First-principles data

| crystal | symmetry | case | method | remark | magnetic moment [μB per atom] |
|---|---|---|---|---|---|
| monoclinic CoNi3Sn3 | Cm, monoclinic | - | optPBE-vdW | - | 0.19 |
| Fe4Co3Mn | Pmmm | on the lattice of Fe4Pt3Mn | r2SCAN meta-GGA | - | 2.67 |
| BaCa2CuSi2O8 | P-3m1 | - | MGGAC | - | 0.07 |
| hexagonal FeSbZr | P6_3mc, hexagonal | - | HSE06 hybrid DFT | - | 0.63 |
| tetragonal FePd6Sb | P4/mmm, tetragonal | - | DFT-LDA | - | 0.56 |
| Sr2ScRuO6 | C2/m | - | DFT (PBEsol) | - | 0.29 |
| hexagonal Fe6NbV | P-6m2, hexagonal | - | DFT (PBEsol) | - | 0.55 |
| Sr2CuWO6 | C2/m | - | r2SCAN meta-GGA | - | 0.10 |
| monoclinic Cd2O8V3 | C2/m, monoclinic | - | SCAN+rVV10 | - | 0.23 |
| cubic perovskite AgNiF3 | Pm-3m | - | r2SCAN meta-GGA | - | 0.00 |
| orthorhombic Rh2Si2U | Fmmm, orthorhombic | - | r2SCAN meta-GGA | - | 0.00 |
| C4H12Br4CuN2 | C2/c | - | PBEsol+D3(BJ) | - | 0.04 |
| trigonal Mn2SeTe | P3m1, trigonal | - | WC | not the ground state | 2.48 |
| SrV2MoO8 | C2/m | -0.75% biaxial strain in the (010) plane | DFT (PBEsol) | - | 0.14 |
| tetragonal Ag3Ni12Sn | P4/mmm, tetragonal | - | TM | - | 0.29 |
| trigonal Br6NbV | P-31m, trigonal | with the lattice vectors of NbVI6 | r2SCAN+D3(BJ) | - | 0.25 |